{"formula": "A15 Nb3Pt", "sg": "Pm-3n", "case": "neutral Pt vacancy defect, 32-atom supercell", "xc": "MS2", "density of states within about 0.4 eV of the Fermi level [states/eV per atom]": 1.064}
{"formula": "AgPtCu", "sg": "P3m1", "xc": "DFT-LDA", "density of states within about 0.4 eV of the Fermi level [states/eV per atom]": 0.373}
{"formula": "W2MoGe2Si4", "sg": "Cm", "case": "Al-for-Ge substitution (next to 1 Mo, 5 Si and 4 W), 1 of 6 replaced", "xc": "GGA-PBE", "density of states within about 0.4 eV of the Fermi level [states/eV per atom]": 0.192}
{"formula": "NbWMo2S8", "sg": "P1", "case": "P substituting for S (site 6 of 8), 1 in 16", "xc": "PBE+D3(BJ)", "density of states within about 0.4 eV of the Fermi level [states/eV per atom]": 0.296}
{"formula": "spinel LiTi2O4", "sg": "Fd-3m", "case": "Cl-for-O substitution, x_Cl = 12.5%", "xc": "DFT-LDA", "density of states within about 0.4 eV of the Fermi level [states/eV per atom]": 0.549}
{"formula": "Si5C", "sg": "Imm2", "case": "B-for-C substitution, x_B = 11.1%", "xc": "GFN1-xTB (tight binding)", "density of states within about 0.4 eV of the Fermi level [states/eV per atom]": 0.102}
{"formula": "Nb3CN2", "sg": "P-6m2", "case": "neutral N vacancy defect, 24-atom supercell", "xc": "SCAN", "density of states within about 0.4 eV of the Fermi level [states/eV per atom]": 0.355}
{"formula": "GaAlNAs", "sg": "P3m1", "case": "Cd-for-Al substitution, at a (0001) biaxial strain of -1% (ordered structure's axes), site fraction 1/9", "xc": "revTPSS", "density of states within about 0.4 eV of the Fermi level [states/eV per atom]": 0.164}